Q: What does r2SCAN+rVV10//rev-vdW-DF2 give for SiF2(a) → SiF(a) + F(a) on the Mo(110) surface with a preadsorbed silicon density of 14.3 atoms/nm² (simulation cell of 1.12 nm² in the surface plane) (remark: not checked against measurements)?
A: The Δ_rE for separately adsorbed species is -0.04 eV.

Q: What does optB88-vdW//rev-vdW-DF2 give for the Si-transfer step from adsorbed SiSiSi to the Ru(0001) surface, SiSiSi* → Si2* + Si* (remark: not checked against measurements; an adsorbate's atoms are at most weakly bonded to each other)?
A: The Δ_rE for separately adsorbed species is -0.08 eV.

Task: estimate the optB88-vdW//r2SCAN+rVV10 result for the reaction OH* + MeSO3H → O3SMe* + H2O (MeSO3H = methanesulfonic acid) on amorphous Al2O3 with 7.2 OH/nm² (lateral cell area: 1.11 nm²) (remark: not checked against measurements; one patch of a glass that a learned potential made; the slab has a lower form).
Answer: energy of the adsorbed products relative to the separated reactants -1.61 eV, ΔE_r for non-interacting reactants going to non-interacting products -0.23 eV and ΔE_des (gaseous product) 1.38 eV

Task: estimate the HSE06-D3(BJ)//r2SCAN+rVV10 result for the reaction Hf(NEtMe)4 → HfC12H32N4(H)* (in which the surface's O-H bond parts, with what it took from the surface in brackets; Hf(NEtMe)4 = tetrakis(ethylmethylamido)hafnium) at a full inhibitor layer of butanethiol (bound by BuSH + OH* → C4H9S* + H2O; 3.3 per nm²) on amorphous HfO2 with 6.7 OH/nm² (lateral cell area: 1.19 nm²) (remark: not checked against measurements; one patch of a glass that a learned potential made).
Answer: energy of the adsorbed products relative to the separated reactants -1.41 eV

Task: estimate the optB88-vdW//rev-vdW-DF2 result for the surface reaction SiF_ads + H_ads → HF_ads + Si_ads on Ir(111) (remark: not checked against measurements).
Answer: Δ_rE for separately adsorbed species 2.04 eV

Q: What does optB88-vdW//r2SCAN+rVV10 give for the reaction [C4H9S]* + HfI4 → I* + [C4H9S]HfI3 at a full inhibitor layer of butanethiol (bound by BuSH → C4H9S* + ½ H2; 6.1 per nm²) on bare Cu(111) (1.48 nm² cell) (remark: not checked against measurements; a surface atom is drawn up, over an unknown barrier)?
A: The energy of the adsorbed products relative to the separated reactants is 0.75 eV and the ΔE_r for non-interacting reactants going to non-interacting products is 1.73 eV.

Q: What does rev-vdW-DF2 give for Si3H8(a) + F(a) → SiH3SiH2SiH2(a) + HF(a) on tetragonal MoSi2(112) (Si-terminated) (remark: not checked against measurements)?
A: The Δ_rE for separately adsorbed species is 0.82 eV.

Task: estimate the r2SCAN+rVV10//rev-vdW-DF2 result for the conversion of SiH4* + F* to SiH3* + HF* on the Si-terminated (011) slab of RhSi in the MnP structure (unit cell with b < a < c) (remark: not checked against measurements).
Answer: Δ_rE for separately adsorbed species 0.64 eV

Task: estimate the r2SCAN+rVV10//rev-vdW-DF2 result for the reaction CH3OH* → CH3O* + H* on Al/Rh-terminated RhAl(110) (remark: not checked against measurements).
Answer: Δ_rE for separately adsorbed species -0.80 eV

Q: What does rev-vdW-DF2 give for the reaction Ti(N(CH3)2)2Cl2* + Al* → Ti(N(CH3)2)2Cl* + AlCl* on Al-terminated Al3Ti(110) (remark: this method puts whole depositions too far uphill)?
A: The Δ_rE for separately adsorbed species is -0.13 eV.

Q: What does rev-vdW-DF2 give for the reaction Al(MeCp)(CH3)* → Al(MeCp)* + CH3* on Al/Sc-terminated Al3Sc(111) (remark: this method puts whole depositions too far uphill)?
A: The Δ_rE for separately adsorbed species is -0.11 eV.

Task: estimate the rev-vdW-DF2 result for the surface reaction cyclo[CH2CH2CH2CH2CH2](ads) → cyclo[CH2CH2CH2CH2CH](ads) + H(ads) on CoSi(100) with mixed Co/Si termination (remark: not checked against measurements).
Answer: Δ_rE for separately adsorbed species 0.13 eV